Within EV93, NaAgAl2Se4 in I-4 is found to have a hole mass (harmonic mean over directions) of 1.734 m_e.